Simulation summary

amorphous In-Ga-Zn oxide (In:Ga:Zn = 10:1:1), O atom (bonded to 3 In and 1 Zn; 3.09 Å from the defect) at interstitial H (charge -1; as H on metal; nearest metals Zn at 1.8 Å, In at 2.0 Å, In at 2.1 Å, Zn at 3.2 Å and In at 3.3 Å) by r²SCAN (remark: not checked against measurements; a learned potential made the glass; usually not the lowest form at this charge; without the cell's charged background, about 0.2 eV higher per unit of positive charge; with the core hole its sign may differ) -> initial-state O 1s core-level binding energy shift relative to the O average in the defect-free film 0.12 eV, O 1s binding energy shift without final-state effects, relative to the same atom in the absence of the defect -0.04 eV
the gas-phase protolysis Rh(EtCp)(CO)2 + HI → RhI(CO)2 + EtCpH, EtCpH: 1-ethylcyclopentadiene by ωB97X-D3(BJ) -> entropy change of the reaction at 298 K and 1 bar 43.5 J/(mol K), change in zero-point energy on reaction 10.0 kJ mol⁻¹
gas-phase reaction Si(nPr)Cl3 + NH3 → SiCl3(NH2) + C3H8 by PBE0-D3(BJ) -> reaction enthalpy change, ΔH_rxn (298 K) -47.1 kJ mol⁻¹, entropy change of the reaction at 298 K and 1 bar 22 J/(mol K)
reaction Si(CH3)3(N(C(CH3)(NCH(CH3)2))(CH(CH3)2))* → iPr-amd* + Si(CH3)3* on Cu(111), iPr-amd: N,N'-diisopropylacetamidinate by harmonic transition-state theory on RPBE//rev-vdW-DF2 (remark: the surface itself rearranges; the reactant is unbound in this method, so this means little) -> log10 of the forward rate constant in s⁻¹ at 200 °C -16.8, log10 of the forward rate constant in s⁻¹ at 300 °C -12.0, log10 of the forward rate constant in s⁻¹ at 400 °C -8.6